Simulation summary

Crystal & Case & Theory & Remark & Result \\
\hline
a-InGaO (In:Ga = 1:2) & Ga atom (bonded to 4 O; 2.67 Å from the defect) at interstitial H (charge +1; as a hydroxyl; nearest metals Ga at 2.3 Å, In at 2.5 Å, Ga at 2.7 Å, Ga at 2.8 Å and In at 3.1 Å) & HSE06 on r2SCAN geometries & such values missed their lab check; a learned potential made the glass & quadrupole coupling C_Q of ⁷¹Ga 6.3 MHz \\
the gas-phase dissociation As(O)H → AsO + H & - & ωB97M-V//ωB97X-D3(BJ) & not checked against measurements & bond dissociation energy at 0 K 2.48 eV \\
a-InGaZnO4 (cooling rate 3 K/ps) & In atom (bonded to 6 O; 3.48 Å from the defect) at an O vacancy holding one H (charge -1; as H on metal; the missing O was bonded to 2 In and 1 Zn; nearest metals Zn at 1.4 Å, Ga at 1.5 Å, In at 2.4 Å, Zn at 2.9 Å and Zn at 3.5 Å) & r2SCAN meta-GGA & not checked against measurements; a learned potential made the glass; metals trap two of the electrons, and in HSE06 such forms are almost never as stable as charge +1; without the cell's charged background, about 0.2 eV higher per unit of positive charge; with the core hole its sign may differ & initial-state In 1s binding-energy shift (relative to its element's mean in the defect-free film) -0.20 eV; initial-state In 1s binding-energy shift (relative to the same atom without the defect) -0.08 eV \\
amorphous InGaZnO_x (In/Ga/Zn molar ratio 2/1/1) & In atom (neighbours O at 2.08, 2.12, 2.15 and 2.28 Å; nearest metal Ga at 3.06 Å; 1.82 Å from the defect) with the most spin in its sphere at an O vacancy (charge +1; the missing O was bonded to 3 In; nearest metals In at 1.8 Å, In at 2.1 Å, In at 2.3 Å, In at 3.1 Å and Ga at 3.3 Å) & HSE06 on r2SCAN geometries & a learned potential made the glass; it may ionize in a larger cell; this form is never the stable one in HSE06 & net s spin on the atom (in its PAW sphere) 0.122 electrons; net p spin on the atom (in its PAW sphere) 0.063 electrons; net d spin on the atom (in its PAW sphere) 0.006 electrons \\